Calculated properties

compound  case  method  remark  result
CH2CCH* → CH2C* + CH* on N/Ti-terminated TiN(100)  -  optB88-vdW//rev-vdW-DF2  the same calculation in rev-vdW-DF2 missed its lab check  activation energy from the adsorbed reactant 2.11 eV
hydroxylated monoclinic HfO2(001), with 7.6 bridging OH per nm²  band of the Si-O stretch of O bonded to two Hf and Si (mixed with the skeletal bend at Si bonded to three C and O; one mode per cell) at the reacting site after the step O-H* + SiMe3(NMe2) → O-SiMe3* + HNMe2, 1.1 nm² cell  r2SCAN+rVV10  such values missed their lab check in r2SCAN+rVV10; the product may have lower forms  harmonic wavenumber 892 1/cm; harmonic freq. (deuterated, H → D) 879 1/cm